DFT results

* Ga2Mn2Si (P-3m1), (0001) biaxial strain, ε = -3%: PBEsol atomic volume 13.1 Å³ per atom